Calculations on Th<sub>4</sub>Si<sub>3</sub>GeSe<sub>4</sub> (space group C2/m, #12) with HISS yield a density of states within about 0.4 eV of the Fermi level of 0.111 states/eV per atom.

With r2SCAN, we obtain for Cu<sub>2</sub>ZnSnSeTe<sub>3</sub> (space group Cm, #8) a lowest optical phonon at the zone centre (negative if imaginary) of 53.51 cm⁻¹.

With r2SCAN, we obtain for ZnNi<sub>2</sub>In (space group P4/mmm, #123) a transverse speed of sound in a polycrystal of 2.322 km/s and an elastic Debye temperature of 327.1 K.

With HSE06, we obtain for In<sub>5</sub>Al<sub>2</sub>As<sub>4</sub>P<sub>3</sub> (space group R3m, #160) (+6.75% shear deformation between [1-100] and [0001]) a lowest optical phonon at the zone centre (negative if imaginary) of 28.34 cm⁻¹.

Calculations on W<sub>2</sub>Au<sub>3</sub>Zn (space group P4/mmm, #123) with r2SCAN yield a density of states within about 0.2 eV of the Fermi level of 0.575 states/eV per atom, a Drude plasma energy (mean over directions) of 6.115 eV, a Drude plasma energy (in the basal plane) of 6.926 eV, a Drude plasma energy (along c) of 4.028 eV, a resistivity times mean free path, ρλ (mean over directions) of 8.916 10⁻¹⁶ Ω m² and a resistivity times mean free path, ρλ (in the basal plane) of 6.881 10⁻¹⁶ Ω m².

With PET-MAD-S 1.6 (machine-learned potential), we obtain for BaCu<sub>2</sub>TiS<sub>3</sub>Se (space group P1, #1) a shear modulus (Hill average) of 21.53 GPa, a Young's modulus (Hill average) of 55.82 GPa, a Poisson's ratio (Hill average) of 0.296, a longitudinal speed of sound in a polycrystal of 4.145 km/s, a transverse speed of sound in a polycrystal of 2.231 km/s and an elastic Debye temperature of 259.3 K.

With MN15-L, we obtain for In<sub>2</sub>Al<sub>3</sub>Sb<sub>4</sub>As (space group R3m, #160) a theoretical smallest direct gap of 0.319 eV.

With r2SCAN, we obtain for WRhNi<sub>4</sub> (space group F-43m, #216) a density of 12.44 g/cm³, a mean distance to the nearest neighbour of 2.441 Å, a lattice constant a of 6.531 Å and a mean distance from the Rh site to its 16 nearest neighbours of 2.738 Å.